Simulation summary

Q: What does HSE give for Cu2ICl (#164)?
A: The theoretical energy gap is 2.4 eV.

Task: estimate the r²SCAN result for NiMoB2 (#38).
Answer: theoretical energy gap 0.0 eV

Q: What does DD-r2SCANH with spin-orbit coupling give for YLiI4 (#10)?
A: The theoretical energy gap is 3.6 eV.

Task: estimate the r²SCAN result for Cs4Cu2PdS6 (C2/m).
Answer: theoretical energy gap 0.7 eV

Q: What does r2SCAN+rVV10 give for CdSc3N (#221)?
A: The theoretical energy gap is 0.0 eV.

Q: What does DD-r2SCANH with spin-orbit coupling give for BeTl4O2F2 (#5)?
A: The theoretical energy gap is 2.3 eV.

Task: estimate the HSE result for Li3CdZn2Sb3 (Imm2).
Answer: theoretical energy gap 1.3 eV

Q: What does r²SCAN give for Al2WO6 (P-31m)?
A: The theoretical energy gap is 2.8 eV.